DFT results

| crystal | space group | observed | theory | result |
|---|---|---|---|---|
| Na3As-type rubidium antimonide | - | - | r2SCAN+rVV10 | valence-band hole effective mass within the ab plane 2.4 m₀; mh* along c 3.0 m₀ |
| copper indium sulfide | Pna2₁ | CuInS2 (roquesite, I-42d): hole mass 1.3 m_e (Hall effect) | DFT-r2SCAN | m*h,b 1.3 m₀; hole effective mass along the a axis 1.4 m₀; mh* along c 1.6 m₀ |
| Ac1 C1 F1 N2 | Cmcm | - | DFT-r2SCAN | m*h,b 0.61 m₀; mh* along c 0.79 m₀; hole effective mass along the a axis 2.6 m₀ |
| C14H12Ag2N8S2 | Aea2 | - | r2SCAN+rVV10 | hole effective mass along the a axis 1.8 m₀; mh* along c 2.5 m₀ |
| I6 Na2 U1 | R3̄ | - | r2SCAN+rVV10 | valence-band hole effective mass within the ab plane 18 m₀; mh* along c 6.0 m₀ |
| Fr1 H1 S1 | I4/m | - | r2SCAN+rVV10 | valence-band hole effective mass within the ab plane 3.1 m₀; mh* along c 1.0 m₀ |
| C₁₃H₁₉BO₃ | P1̄ | - | r2SCAN+rVV10 | hole effective mass along the a axis 2.4 m₀; effective mass of holes at 15° to the b-axis 18 m₀; hole effective mass at 12° from the c* axis 41 m₀ |
| Al1 P1 S3 Se1 | P1 | - | DFT-r2SCAN | hole mass mh at 13 degrees from [11̄1] 0.94 m₀; hole mass mh at 16 degrees from [11̄1̄] 1.5 m₀; hole mass mh at 23 degrees from [111] 2.3 m₀ |
| Ca2 Ge1 Te4 | Pnma | - | r2SCAN+rVV10 | hole effective mass along the a axis 0.67 m₀; m*h,b 0.70 m₀; mh* along c 1.8 m₀ |
| Br2 Cl4 K2 Os1 | C2/m | - | r2SCAN+rVV10 | m*h,b 2.0 m₀; hole effective mass at 19° from the c* axis 3.0 m₀; hole effective mass at 19 degrees from the crystallographic a direction 9.6 m₀ |
| ordered SnBr₀.₅Cl₁.₅ | C2/m | - | r2SCAN+rVV10 | hole mass mh at 13 degrees from [101] 2.3 m₀; m*h,b 4.5 m₀; hole mass mh at 10 degrees from [101̄] 5.2 m₀ |
| Ca2 Ge3 O8 | C2/m | - | DFT-r2SCAN | m*h,b 2.2 m₀; hole effective mass at 9 degrees from the crystallographic a direction 5.5 m₀; hole effective mass at 9° from the c* axis 14 m₀ |
| C16H20Gd2O20S2 | P-1 | - | r2SCAN+rVV10 | hole effective mass at 5 degrees from the crystallographic a direction 2.8 m₀; hole effective mass at 3 degrees from the crystallographic c direction 6.7 m₀ |
| Cd1 Cs2 O7 P2 | Pnma | - | DFT-r2SCAN | m*h,b 2.4 m₀; mh* along c 43 m₀; hole effective mass along the a axis 49 m₀ |
| Sr2Ti2SbAsOF2 | I4mm | - | DFT-r2SCAN | valence-band hole effective mass within the ab plane 0.28 m₀; mh* along c 46 m₀ |
| C17H17N3O3 | P-1 | - | r2SCAN+rVV10 | hole effective mass along the a axis 3.5 m₀; m*h,b 10 m₀; hole effective mass perpendicular to the ab plane 25 m₀ |